DFT results

LAK on r2SCAN geometries gives a Zn atom (bonded to 3 O and 1 H; to 4 O without the defect; 1.75 Å from the defect) at an O vacancy holding one H (charge -1; as H on metal; the missing O was bonded to 1 In, 2 Ga and 1 Zn; nearest metals Zn at 1.9 Å, Ga at 1.9 Å, In at 2.5 Å, Ga at 2.9 Å and Ga at 3.1 Å) in amorphous InGaZnO4 (remark: such values missed their lab check; a learned potential made the glass; it may ionize in a larger cell; metals trap two of the electrons, and in HSE06 such forms are almost never as stable as charge +1; includes a lasting rearrangement of the glass) a ⁶⁷Zn NMR quadrupolar coupling parameter C_Q of 23.6 MHz.